ilmenite AgSbO3 in R-3 / r2SCAN meta-GGA (remark: doubtful) / hole mass (harmonic mean over directions) 1.919 m_e
WMoTe4 in Cm, +0.8% uniaxial strain along [010] / rev-vdW-DF2 / lattice constant a 14.23 Å / lattice constant b 3.570 Å / lattice constant c 6.125 Å / density 8.518 g/cm³ / mean distance to the nearest neighbour 2.732 Å / shortest distance from W to its first shell of neighbours 2.730 Å